DFT results

amorphous SiO$_{2}$ with a surface OH density of 4.1 nm⁻², band of the Si-O stretch of OH bonded to Si (mixed with the motion of the slab's own bonds; the higher in wavenumber of 2 such; 2 modes per cell) at the reacting site before the step O-H* + O-Hf(C5H5)(NMe2)2* → (O)2Hf(C5H5)(NMe2)* + HNMe2 (earlier: HfCp(NMe2)3 binds at O-H and loses NMe2 as HNMe2), 1.5 nm² surface cell by r2SCAN+rVV10 (remark: one small patch, and a learned potential made the glass) => mean bond distance of the stretching bonds 1.601 Å, axial component of the bond's Cartesian interatomic force constant 30.5 eV/Å², relative weight of the specified vibration in the band 62 %
Si(100)-(2×1) with coadsorbed NH$_{2}$ and H (one pair per dimer, all NH$_{2}$ along one edge of the dimer row), band of the symmetric N-H stretch of NH2 bonded to Si (4 modes per cell) at the reacting site before the step N-H* + MoO2Cl2 → N-MoO2Cl* + HCl, 1.2 nm² surface cell by rev-vdW-DF2 => mean bond distance of the stretching bonds 1.024 Å